Relaxed structures from a DFT study of interstitial O near the interface of Al2O3 on GaN(0001)

They can include metastable forms and reference structures, such as a clean host or a free molecule. Learned potentials proposed many of the starting structures, and made any amorphous part.

A periodic cell (Al52Ga75H4N75O80, charge -2), relaxed in HSE06:
286
Lattice="11.4785 0 0 -0.4415 11.47 0 -0.3313 -0.3754 23.6772" pbc="T T T"
N 5.632 3.262 0.026
N 2.597 4.02 0.099
N 11.021 4.8 0.064
N 7.905 5.509 0.092
N 0.838 10.116 0.051
N 6.561 0.186 0.232
N 0.37 1.702 0.204
N 8.772 2.49 0.183
N 4.768 6.297 0.22
N 6.979 8.558 0.151
N 3.918 9.387 0.157
N 9.157 10.896 0.209
N 1.713 7.088 0.268
N 10.062 7.823 0.37
Ga 5.193 1.502 0.646
Ga 2.185 2.211 0.684
Ga 10.527 3.049 0.745
Ga 7.389 3.757 0.698
Ga 2.571 10.657 0.715
Ga 10.958 11.343 0.741
Ga 8.342 0.731 0.818
Ga 4.36 4.49 0.771
Ga 1.257 5.254 0.769
Ga 9.64 5.98 0.786
Ga 6.598 6.766 0.769
Ga 3.503 7.606 0.822
Ga 0.364 8.384 0.828
Ga 5.691 9.836 0.792
Ga 8.7 9.114 0.853
N 5.212 1.45 2.666
N 2.146 2.212 2.673
N 10.541 2.989 2.725
N 7.424 3.741 2.713
N 4.339 4.505 2.743
N 1.262 5.277 2.74
N 6.561 6.8 2.748
N 2.572 10.64 2.703
N 10.973 11.383 2.719
N 8.317 0.696 2.773
N 9.651 6.014 2.766
N 3.463 7.583 2.77
N 0.385 8.346 2.779
N 8.744 9.106 2.802
N 5.668 9.864 2.752
Ga 6.537 0.19 3.345
Ga 3.463 0.947 3.331
Ga 0.381 1.701 3.33
Ga 8.763 2.49 3.347
Ga 5.669 3.221 3.33
Ga 2.576 3.988 3.347
Ga 10.98 4.76 3.381
Ga 7.876 5.513 3.353
Ga 4.793 6.292 3.353
Ga 1.698 7.056 3.386
Ga 10.081 7.813 3.36
Ga 6.982 8.583 3.389
Ga 3.895 9.376 3.365
Ga 0.82 10.131 3.379
Ga 9.207 10.891 3.379
N 6.542 0.176 5.314
N 3.45 0.936 5.304
N 0.377 1.691 5.308
N 8.77 2.469 5.325
N 5.667 3.224 5.305
N 2.565 3.988 5.32
N 10.972 4.756 5.347
N 7.877 5.528 5.319
N 4.785 6.299 5.319
N 1.689 7.049 5.349
N 10.086 7.816 5.333
N 6.99 8.594 5.347
N 3.891 9.362 5.329
N 0.812 10.114 5.342
N 9.214 10.88 5.342
Ga 8.315 0.675 5.939
Ga 5.213 1.443 5.936
Ga 7.437 3.745 5.928
Ga 4.339 4.507 5.915
Ga 6.557 6.803 5.945
Ga -0.064 -0.082 5.981
Ga 2.13 2.203 5.955
Ga 10.542 2.965 5.955
Ga 1.253 5.265 5.98
Ga 9.639 6.035 5.956
Ga 3.458 7.572 5.95
Ga 0.364 8.329 5.975
Ga 8.768 9.093 5.967
Ga 5.659 9.865 5.96
Ga 2.569 10.63 5.971
N -0.055 -0.098 7.949
N 8.316 0.651 7.901
N 5.199 1.436 7.892
N 2.124 2.198 7.924
N 10.554 2.952 7.924
N 7.444 3.749 7.886
N 4.335 4.517 7.868
N 9.631 6.033 7.918
N 6.563 6.817 7.897
N 3.452 7.569 7.909
N 0.362 8.319 7.941
N 8.779 9.085 7.928
N 5.651 9.858 7.92
N 2.558 10.622 7.933
N 1.244 5.26 7.96
Ga 6.536 0.178 8.537
Ga 8.764 2.443 8.478
Ga 5.661 3.231 8.463
Ga 2.596 3.974 8.533
Ga 4.8 6.302 8.501
Ga 7.004 8.603 8.547
Ga 3.439 0.929 8.577
Ga 0.381 1.666 8.613
Ga 10.925 4.755 8.559
Ga 7.866 5.543 8.553
Ga 1.695 7.062 8.562
Ga 10.082 7.798 8.601
Ga 3.88 9.351 8.562
Ga 0.811 10.086 8.617
Ga 9.216 10.863 8.582
N 8.767 2.436 10.403
N 5.665 3.243 10.382
N 4.823 6.316 10.431
N 6.509 0.196 10.487
N 3.406 0.928 10.538
N 2.626 3.97 10.501
N 10.891 4.753 10.536
N 7.834 5.55 10.524
N 1.702 7.037 10.538
N 7.016 8.639 10.492
N 3.854 9.344 10.517
N 9.234 10.858 10.538
N 0.378 1.635 10.614
N 10.083 7.772 10.561
N 0.82 10.033 10.588
Ga 7.438 3.715 10.952
Ga 4.414 4.541 11.048
Ga 1.244 5.225 10.966
Ga 8.301 0.665 11.122
Ga 5.186 1.493 11.097
Ga 10.491 2.925 11.063
Ga 3.49 7.535 11.117
Ga 5.647 9.878 11.087
Ga 2.14 2.224 11.235
Ga 6.538 6.868 11.17
Ga 8.784 9.095 11.194
Ga 2.552 10.62 11.227
Ga 9.551 6.04 11.293
Ga 0.356 8.254 11.255
Ga -0.502 11.278 11.305
H 8.345 0.679 12.657
O 7.41 3.35 12.765
O 1.159 5.079 12.795
O 4.937 1.869 12.858
O 4.835 4.678 12.888
O 3.802 7.249 12.919
O 5.301 9.827 12.896
O 10.386 2.98 12.976
O 6.577 7.432 12.961
O 9.032 8.948 13.039
O 1.78 2.519 13.096
O 9.065 6.181 13.126
O -0.272 10.768 13.112
O 2.562 10.887 13.121
O 0.247 7.924 13.153
Al 5.755 3.242 13.533
Al 0.406 3.678 13.711
Al 8.756 2.79 13.784
Al 5.111 8.157 13.828
Al 0.802 6.422 13.894
Al 8.122 7.645 13.877
Al 4.176 10.754 13.919
Al 3.923 5.759 14.054
Al 10.553 9.228 14.15
Al 1.532 -0.194 14.316
O 8.577 1.25 14.649
O -0.347 5.201 14.646
Al 2.618 2.568 14.673
O 2.305 6.24 14.826
Al 9.297 5.614 14.871
O 5.397 0.399 15.002
O 3.778 3.904 14.985
O 4.183 9.291 14.951
O 6.54 2.896 15.091
O 8.974 3.862 15.101
O 5.01 6.713 15.084
O 0.309 0.858 15.204
O 9.843 7.61 15.193
O 0.78 9.779 15.241
O 2.891 0.932 15.282
O 7.496 5.805 15.282
O 7.232 8.395 15.344
O 9.477 10.236 15.339
Al 10.035 0.508 15.409
O 1.076 3.298 15.416
Al 6.933 1.1 15.518
Al 7.381 4.153 16.143
Al 6.42 6.971 16.244
Al 8.097 9.635 16.297
Al -0.158 4.775 16.423
Al 4.415 0.875 16.498
O 7.217 11.144 16.467
Al 2.263 6.541 16.564
Al 0.449 1.957 16.718
Al 4.151 4.026 16.716
O 9.711 5.606 16.727
Al 4.041 9.144 16.668
O 10.153 1.526 16.827
O 0.551 6.363 16.826
O 2.489 8.25 16.87
Al 1.076 9.372 16.906
Al 10.394 7.246 16.951
O 5.782 4.409 17.147
O 6.086 1.424 17.152
O 3.749 2.414 17.301
O 5.287 8.102 17.297
O 3.093 5.278 17.439
O -0.496 8.833 17.402
O 3.91 10.761 17.404
O -0.097 3.527 17.61
O 8.319 3.804 17.7
O 7.112 6.396 17.774
Al 7.12 0.373 18.027
O 8.397 9.296 18.007
Al 9.447 2.514 18.105
O 1.379 1.47 18.155
Al 8.566 5.613 18.387
O 1.619 9.992 18.507
O 8.471 1.116 18.794
O 9.841 6.945 18.757
Al 5.992 4.782 18.94
Al 10.114 9.422 18.892
Al 5.152 7.669 19.002
O 10.771 11.114 19.015
Al 3.535 2.423 19.097
O 5.949 10.711 19.149
Al 1.461 0.057 19.203
Al 4.11 10.631 19.333
Al 0.414 3.35 19.426
O 2.25 3.681 19.398
Al 2.92 5.386 19.409
O 4.654 6.014 19.355
O 1.673 6.719 19.399
O 3.754 8.798 19.394
O 10.491 2.238 19.546
O 3.45 0.667 19.573
O 4.999 3.359 19.64
Al 1.893 8.508 19.612
Al 7.309 9.613 19.648
Al 9.873 0.563 19.791
O -0.434 4.86 19.823
O 7.541 5.059 19.82
Al -0.19 6.635 19.846
O 6.526 8.098 19.945
O 0.001 8.571 19.981
O 8.902 10.243 20.094
O 1.53 -0.229 21.078
O 3.044 5.188 21.329
O 3.943 10.624 21.277
O 6.8 2.116 21.424
O 0.645 3.345 21.42
O 1.994 8.687 21.427
O 9.42 0.757 21.544
O 3.533 2.325 21.497
Al 5.352 3.029 21.537
Al 3.179 0.485 21.611
O 10.839 6.402 21.615
O 7.136 9.787 21.621
O 9.019 3.879 21.654
Al 10.723 4.509 21.693
O 5.815 4.815 21.693
Al 7.635 5.123 21.657
O 8.047 6.936 21.743
O 4.818 7.65 21.743
Al 0.426 9.589 21.741
Al 6.636 8.112 21.839
Al 2.312 3.629 21.876
Al 8.417 2.191 21.971
Al 4.492 5.919 22.033
Al 3.647 9.003 21.958
O 10.113 9.207 21.953
Al 8.75 10.45 21.97
Al 9.65 7.517 22.223
H 6.299 -0.244 22.891
H 0.007 1.347 22.862
H 1.36 6.743 22.927
N 3.119 0.541 23.613

A periodic cell (Al52Ga75H4N75O80, charge +1, net moment 1 μB), relaxed in HSE06:
286
Lattice="11.4785 0 0 -0.4415 11.47 0 -0.3313 -0.3754 23.6772" pbc="T T T"
N 5.604 3.252 0.007
N 8.751 2.437 0.125
N 2.534 4.005 0.065
N 10.963 4.78 0.119
N 7.871 5.475 0.069
N 6.957 8.554 0.141
N 3.887 9.382 0.138
N 6.527 0.173 0.238
N 0.329 1.683 0.225
N 4.74 6.285 0.157
N 10.045 7.838 0.234
N 1.665 7.079 0.25
N 9.152 10.857 0.26
N 0.73 10.123 0.365
Ga 5.172 1.498 0.685
Ga 2.153 2.199 0.696
Ga 7.371 3.724 0.687
Ga 4.316 4.485 0.742
Ga 6.559 6.747 0.75
Ga 2.582 10.664 0.741
Ga 8.293 0.705 0.832
Ga 10.472 3.017 0.774
Ga 1.23 5.242 0.785
Ga 9.582 6.008 0.781
Ga 3.469 7.593 0.789
Ga 5.661 9.823 0.802
Ga 0.301 8.301 0.9
Ga 8.681 9.065 0.868
Ga 10.87 11.409 0.924
N 5.173 1.444 2.675
N 2.101 2.203 2.676
N 10.494 2.98 2.732
N 7.393 3.721 2.689
N 4.299 4.495 2.71
N 1.224 5.263 2.736
N 9.609 6.021 2.744
N 6.523 6.785 2.722
N 3.423 7.569 2.739
N 5.631 9.852 2.75
N 2.525 10.626 2.708
N 8.277 0.683 2.772
N 0.333 8.313 2.822
N 8.715 9.086 2.804
N 10.911 11.399 2.839
Ga 3.419 0.939 3.345
Ga 5.633 3.219 3.328
Ga 7.836 5.498 3.345
Ga 4.754 6.279 3.341
Ga 6.496 0.181 3.357
Ga 0.345 1.721 3.392
Ga 8.721 2.475 3.369
Ga 2.544 3.977 3.354
Ga 10.936 4.757 3.381
Ga 1.671 7.036 3.401
Ga 10.035 7.797 3.412
Ga 6.943 8.565 3.389
Ga 3.855 9.357 3.365
Ga 0.776 10.113 3.41
Ga 9.142 10.874 3.432
N 6.505 0.179 5.313
N 3.41 0.935 5.306
N 0.339 1.701 5.343
N 8.731 2.464 5.329
N 5.63 3.224 5.293
N 2.529 3.982 5.317
N 10.932 4.751 5.34
N 7.84 5.516 5.304
N 4.746 6.292 5.301
N 1.656 7.037 5.349
N 6.952 8.587 5.339
N 3.852 9.356 5.319
N 10.044 7.805 5.357
N 0.773 10.105 5.356
N 9.162 10.875 5.372
Ga 5.172 1.448 5.944
Ga 7.394 3.739 5.942
Ga 4.302 4.503 5.919
Ga 6.517 6.794 5.94
Ga 11.376 -0.082 5.996
Ga 8.268 0.683 5.97
Ga 2.096 2.204 5.984
Ga 10.494 2.969 5.987
Ga 1.213 5.258 5.991
Ga 9.597 6.021 5.97
Ga 3.422 7.567 5.952
Ga 0.332 8.319 5.989
Ga 8.724 9.086 5.986
Ga 5.619 9.868 5.954
Ga 2.532 10.629 5.978
N 8.279 0.666 7.918
N 5.164 1.446 7.89
N 2.089 2.197 7.941
N 10.509 2.95 7.944
N 7.404 3.738 7.891
N 4.301 4.509 7.862
N 9.598 6.016 7.916
N 6.53 6.81 7.885
N 3.415 7.571 7.899
N 0.337 8.309 7.94
N 8.751 9.084 7.93
N 5.618 9.877 7.901
N 2.524 10.626 7.924
N -0.084 -0.099 7.951
N 1.207 5.256 7.958
Ga 8.727 2.45 8.54
Ga 5.626 3.231 8.497
Ga 2.564 3.975 8.549
Ga 4.76 6.294 8.487
Ga 6.965 8.609 8.519
Ga 3.854 9.357 8.547
Ga 6.499 0.194 8.559
Ga 3.415 0.926 8.592
Ga 0.342 1.664 8.637
Ga 10.898 4.745 8.587
Ga 7.834 5.523 8.556
Ga 1.668 7.051 8.58
Ga 10.059 7.781 8.591
Ga 0.783 10.077 8.618
Ga 9.185 10.873 8.58
N 5.622 3.256 10.414
N 4.771 6.316 10.403
N 6.975 8.664 10.442
N 6.473 0.24 10.499
N 3.388 0.924 10.54
N 8.728 2.451 10.469
N 2.589 3.976 10.501
N 7.806 5.532 10.509
N 10.064 7.75 10.537
N 3.84 9.37 10.482
N 9.21 10.878 10.518
N 0.336 1.631 10.626
N 10.867 4.743 10.552
N 1.686 7.028 10.554
N 0.798 10.014 10.573
Ga 7.378 3.721 11.044
Ga 1.213 5.218 11.011
Ga 10.462 2.928 11.14
Ga 4.364 4.554 11.073
Ga 6.498 6.865 11.068
Ga 3.476 7.579 11.092
Ga 8.76 9.104 11.094
Ga 5.617 9.916 11.073
Ga 8.268 0.669 11.163
Ga 5.138 1.526 11.168
Ga 2.113 2.216 11.214
Ga 2.527 10.614 11.222
Ga 9.523 6.021 11.278
Ga 0.329 8.239 11.265
Ga -0.521 11.264 11.299
H 8.313 0.605 12.697
O 1.099 5.047 12.839
O 6.573 7.381 12.822
O 4.79 1.965 12.918
O 7.302 3.386 12.86
O 4.746 4.783 12.905
O 3.855 7.481 12.887
O 9.061 8.946 12.912
O 5.308 9.965 12.882
O 1.821 2.48 13.041
O 10.373 3.022 13.058
O 9.028 6.137 13.125
O -0.25 10.674 13.073
O 2.541 10.838 13.103
O 0.227 7.861 13.163
Al 5.585 3.322 13.734
Al 8.123 7.665 13.663
Al 0.481 3.605 13.781
Al 5.278 8.347 13.811
Al 8.703 2.91 13.868
Al 3.993 6.049 13.933
Al 0.826 6.388 13.948
Al 4.144 10.841 13.953
Al 10.549 9.193 14.073
Al 1.095 11.158 14.308
Al 2.797 2.425 14.545
O 8.601 1.328 14.693
O -0.302 5.241 14.819
O 2.399 6.222 14.798
O 6.956 8.611 14.844
Al 9.332 5.74 14.908
O 5.478 0.467 14.995
O 4.084 3.624 14.981
O 5.085 6.834 15.038
O 4.214 9.37 14.975
O 0.326 0.818 15.075
O 9.67 7.627 15.096
O 2.976 0.778 15.234
O 6.629 2.985 15.21
O 8.981 4.01 15.169
O 9.415 10.228 15.19
Al 10.068 0.487 15.329
O 0.673 9.669 15.27
O 1.304 3.161 15.352
Al 6.983 1.165 15.563
O 7.532 5.936 15.601
Al 7.949 9.625 15.948
Al 6.501 7.3 16.104
Al 7.478 4.216 16.269
Al 4.468 0.841 16.5
O 7.263 11.111 16.512
Al 0.546 1.93 16.562
Al -0.2 5.005 16.622
Al 2.367 6.481 16.557
Al 4.357 3.982 16.702
Al 4.026 9.123 16.671
O 10.253 1.391 16.811
O 9.706 5.818 16.939
O 2.5 8.218 16.911
Al 0.906 9.194 16.945
O 0.717 6.393 16.991
Al 9.632 7.609 17.01
O 7.965 8.236 17.059
O 6.143 1.419 17.187
O 3.824 2.399 17.285
O 5.942 4.549 17.333
O 5.316 8.025 17.316
O 3.259 5.227 17.423
O 3.952 10.736 17.409
O -0.078 3.484 17.491
O 10.72 8.922 17.52
O 8.516 3.807 17.761
O 1.364 1.264 17.971
Al 9.593 2.448 18.03
Al 7.2 0.382 18.054
O 1.561 9.909 18.51
Al 9.078 5.336 18.685
O 8.497 1.238 18.799
Al 3.516 2.396 19.023
O 9.687 7.169 19.005
Al 5.127 7.693 19.047
Al 5.953 4.676 19.147
O 8.604 10.226 19.149
Al 1.567 0.06 19.172
O 5.901 10.827 19.196
O 2.192 3.62 19.336
Al 10.076 9.124 19.289
Al 4.108 10.687 19.293
Al 0.35 3.411 19.362
O 10.741 4.911 19.409
Al 2.983 5.299 19.361
O 4.704 6.024 19.42
O 3.8 8.832 19.353
O 3.494 0.682 19.477
O 10.639 2.1 19.488
O 1.741 6.607 19.46
Al 2.016 8.406 19.539
Al 9.867 0.443 19.688
O 4.919 3.325 19.674
O 7.567 5.184 19.712
O -0.581 10.816 19.719
Al -0.15 6.606 19.783
O 6.547 8.138 19.917
Al 7.103 9.763 19.869
O 0.147 8.407 20.002
O 1.732 -0.01 21.036
O 9.534 9.034 21.226
Al 0.515 9.84 21.154
O 0.566 3.613 21.29
O 3.078 5.129 21.283
O 2.071 8.854 21.299
O 4.036 10.689 21.283
O 9.306 0.579 21.415
O 6.743 2.093 21.392
O 3.502 2.338 21.534
O 10.767 6.264 21.519
Al 5.293 2.989 21.602
O 8.978 3.819 21.59
O 5.817 4.787 21.588
O 7.111 9.845 21.646
Al 3.283 0.533 21.67
Al 7.606 5.094 21.665
O 4.819 7.675 21.71
Al 2.263 3.646 21.845
O 7.951 6.858 21.76
Al 8.364 2.093 21.905
Al 10.621 4.486 21.901
Al 6.632 8.093 21.856
Al 3.673 9.071 21.942
Al 4.491 5.924 21.965
Al 9.588 7.475 22.057
Al 8.75 10.396 22.101
O -0.191 9.731 22.729
H 6.242 -0.238 22.895
H -0.046 1.227 22.887
H 1.278 6.747 22.911
N 3.109 0.538 23.645

A periodic cell (Al52Ga75H4N75O79), relaxed in r2SCAN:
285
Lattice="11.4785 0 0 -0.4415 11.47 0 -0.3313 -0.3754 23.6772" pbc="T T T"
N 5.599 3.276 0
N 2.521 4.045 0.076
N 7.87 5.525 0.057
N 6.967 8.544 0.136
N 6.542 0.185 0.222
N 0.337 1.727 0.22
N 8.726 2.489 0.179
N 10.968 4.795 0.218
N 4.731 6.297 0.204
N 10.081 7.87 0.154
N 3.886 9.394 0.163
N 0.87 10.18 0.183
N 9.17 10.905 0.193
N 1.689 7.098 0.271
Ga 5.191 1.516 0.674
Ga 2.162 2.228 0.704
Ga 7.361 3.776 0.708
Ga 8.321 0.719 0.821
Ga 10.463 3.024 0.823
Ga 4.315 4.493 0.765
Ga 1.238 5.28 0.84
Ga 9.586 6.081 0.772
Ga 6.562 6.765 0.773
Ga 3.478 7.61 0.839
Ga 0.331 8.394 0.816
Ga 8.72 9.099 0.791
Ga 5.687 9.832 0.789
Ga 2.611 10.695 0.815
Ga 10.935 11.378 0.814
N 5.207 1.462 2.67
N 2.131 2.223 2.681
N 7.41 3.753 2.705
N 4.317 4.508 2.728
N 9.629 6.054 2.741
N 6.541 6.803 2.738
N 5.663 9.866 2.739
N 8.306 0.696 2.766
N 10.515 2.991 2.764
N 1.249 5.289 2.774
N 3.449 7.592 2.773
N 0.366 8.355 2.764
N 8.746 9.106 2.753
N 2.581 10.654 2.757
N 10.96 11.399 2.756
Ga 5.656 3.234 3.34
Ga 6.528 0.192 3.353
Ga 3.46 0.969 3.363
Ga 0.371 1.715 3.369
Ga 8.735 2.488 3.369
Ga 2.564 3.995 3.374
Ga 10.949 4.782 3.384
Ga 7.863 5.527 3.355
Ga 4.777 6.294 3.359
Ga 1.684 7.076 3.403
Ga 10.07 7.834 3.381
Ga 6.985 8.588 3.375
Ga 3.902 9.376 3.392
Ga 0.814 10.136 3.394
Ga 9.189 10.886 3.386
N 6.539 0.179 5.314
N 3.451 0.947 5.321
N 0.376 1.699 5.327
N 8.761 2.47 5.333
N 5.664 3.23 5.305
N 2.562 3.992 5.332
N 10.962 4.765 5.344
N 7.875 5.532 5.312
N 4.78 6.3 5.317
N 10.084 7.824 5.339
N 6.992 8.598 5.332
N 3.896 9.364 5.342
N 0.812 10.118 5.348
N 9.208 10.88 5.342
N 1.686 7.059 5.355
Ga 8.311 0.676 5.95
Ga 7.433 3.751 5.936
Ga 4.34 4.51 5.927
Ga 6.555 6.809 5.94
Ga -0.067 -0.08 5.987
Ga 5.217 1.448 5.951
Ga 2.13 2.208 5.978
Ga 10.535 2.972 5.962
Ga 1.247 5.272 5.983
Ga 9.633 6.042 5.961
Ga 3.458 7.575 5.96
Ga 0.364 8.337 5.987
Ga 8.763 9.097 5.976
Ga 5.664 9.868 5.967
Ga 2.572 10.635 5.981
N 8.32 0.652 7.907
N 5.21 1.435 7.904
N 2.133 2.196 7.938
N 10.559 2.952 7.928
N 7.45 3.748 7.889
N 4.347 4.514 7.874
N 9.636 6.033 7.917
N 6.569 6.817 7.889
N 3.46 7.571 7.913
N 0.371 8.322 7.947
N 8.783 9.088 7.933
N 5.659 9.861 7.924
N 2.568 10.623 7.94
N -0.049 -0.098 7.951
N 1.251 5.261 7.96
Ga 8.77 2.443 8.484
Ga 5.672 3.228 8.475
Ga 2.607 3.974 8.532
Ga 7.869 5.541 8.547
Ga 4.807 6.302 8.497
Ga 7.007 8.601 8.542
Ga 6.545 0.177 8.553
Ga 3.452 0.927 8.587
Ga 0.389 1.665 8.615
Ga 10.933 4.755 8.554
Ga 1.706 7.063 8.561
Ga 10.091 7.798 8.591
Ga 3.89 9.351 8.569
Ga 0.82 10.091 8.616
Ga 9.223 10.868 8.582
N 8.783 2.43 10.412
N 5.687 3.233 10.397
N 4.832 6.311 10.426
N 6.528 0.192 10.508
N 2.646 3.965 10.5
N 10.909 4.748 10.532
N 7.846 5.543 10.518
N 1.723 7.035 10.54
N 7.021 8.628 10.486
N 3.873 9.342 10.53
N 9.249 10.862 10.539
N 3.427 0.921 10.552
N 0.398 1.628 10.622
N 10.1 7.769 10.552
N 0.836 10.036 10.589
Ga 1.265 5.22 10.948
Ga 7.46 3.712 10.96
Ga 4.433 4.536 11.039
Ga 8.319 0.663 11.137
Ga 5.202 1.487 11.116
Ga 10.511 2.92 11.053
Ga 3.51 7.532 11.123
Ga 8.79 9.093 11.145
Ga 5.665 9.871 11.097
Ga 2.163 2.22 11.228
Ga 6.544 6.854 11.152
Ga 0.378 8.255 11.228
Ga 2.569 10.613 11.23
Ga 9.569 6.032 11.259
Ga -0.485 11.273 11.305
H 8.383 0.687 12.669
O 7.458 3.35 12.788
O 1.191 5.072 12.783
O 4.955 1.868 12.887
O 4.897 4.685 12.872
O 3.843 7.25 12.927
O 5.347 9.811 12.92
O 10.43 2.97 12.978
O 6.582 7.399 12.951
O 9.018 8.958 12.995
O 1.83 2.527 13.092
O 9.069 6.167 13.096
O 0.281 7.943 13.141
O -0.246 10.726 13.129
O 2.584 10.858 13.138
Al 5.795 3.247 13.524
Al 0.457 3.665 13.689
Al 8.815 2.77 13.781
Al 8.126 7.639 13.809
Al 5.15 8.144 13.844
Al 0.857 6.431 13.851
Al 4.202 10.727 13.921
Al 3.991 5.754 14.04
Al 10.53 9.224 14.047
Al 1.585 -0.219 14.331
O -0.324 5.226 14.639
O 8.609 1.251 14.69
Al 2.688 2.584 14.653
Al 9.316 5.577 14.802
O 2.361 6.257 14.791
O 5.406 0.376 15.014
O 3.833 3.943 14.976
O 4.205 9.268 14.977
O 0.349 0.88 15.128
O 6.545 2.895 15.111
O 9.052 3.842 15.118
O 5.061 6.691 15.125
O 9.907 7.621 15.059
O 2.912 0.942 15.281
O 7.546 5.759 15.273
O 7.284 8.367 15.313
O 9.505 10.202 15.334
Al 10.095 0.475 15.363
O 1.128 3.325 15.413
O 0.863 9.809 15.362
Al 6.939 1.093 15.518
Al 7.409 4.128 16.125
Al 6.54 6.948 16.279
Al 8.087 9.637 16.275
Al -0.081 4.748 16.391
Al 4.409 0.865 16.486
Al 2.368 6.548 16.511
O 7.189 11.127 16.468
Al 10.561 7.275 16.638
Al 0.534 1.901 16.681
Al 4.229 4.055 16.701
Al 4.101 9.139 16.692
O 9.805 5.702 16.829
O 0.65 6.361 16.76
O 10.258 1.38 16.852
O 2.549 8.233 16.997
Al 1.1 9.344 17.005
O 6.072 1.423 17.166
O 3.747 2.447 17.226
O 5.848 4.469 17.212
O 5.373 8.093 17.31
O 3.131 5.282 17.45
O 3.863 10.751 17.444
O -0.486 8.711 17.498
O -0.084 3.462 17.556
O 8.379 3.699 17.62
O 7.425 6.473 17.759
Al 7.122 0.378 18.029
Al 9.501 2.42 18.029
O 8.355 9.3 17.991
O 1.52 1.345 18.081
Al 8.646 5.343 18.389
O 1.531 9.851 18.699
O 8.493 1.107 18.775
Al 9.94 9.402 18.884
Al 3.284 2.375 18.951
Al 5.24 7.639 18.998
Al 5.9 4.654 19.052
O -0.689 11.037 19.093
O 5.936 10.754 19.187
Al 1.469 0.027 19.269
O 2.068 3.719 19.327
O 10.524 5.073 19.304
Al 0.195 3.568 19.398
Al 2.948 5.33 19.386
O 4.665 6.019 19.356
O 3.865 8.798 19.419
Al 4.127 10.682 19.372
O 10.52 2.24 19.52
O 1.608 6.728 19.458
O 3.414 0.665 19.604
O 4.77 3.348 19.619
Al 2.144 8.441 19.593
Al 7.255 9.653 19.72
Al 9.88 0.574 19.805
O 7.504 4.931 19.788
O 10.274 7.888 19.843
Al -0.164 6.5 19.921
O 6.556 8.098 19.978
O 8.828 10.319 20.089
O 1.517 -0.092 21.172
O 0.508 3.691 21.286
O 3.014 5.21 21.284
O 1.87 8.761 21.35
O 3.903 10.635 21.298
O 6.738 2.145 21.375
O 9.423 0.809 21.549
O 3.415 2.373 21.549
Al 5.26 3.023 21.573
O 5.766 4.818 21.627
Al 7.603 5.13 21.643
O -0.533 6.23 21.648
Al 3.185 0.555 21.667
O 8.994 3.88 21.676
O 8.087 6.92 21.675
O 4.778 7.668 21.737
O 7.167 9.778 21.661
Al 2.216 3.702 21.865
Al 9.762 7.593 21.889
Al 6.655 8.095 21.863
O 10.303 9.37 21.861
Al 8.351 2.191 21.974
Al 4.459 5.936 22.028
Al 3.607 9.018 21.988
Al 0.526 9.855 22.004
Al 8.788 10.495 21.972
Al 10.609 4.504 22.054
H 6.275 -0.236 22.879
H -0.07 1.336 22.878
H 1.329 6.709 22.929
N 3.115 0.561 23.647
